{"compound": "Hf2SSeTe2", "space_group": "Cm", "system": "P_S (site 2 of 2), 1 of 4 replaced", "method": "PBE+D3(BJ)", "DOS near E_F (about ±0.4 eV) [states/eV per atom]": 0.226}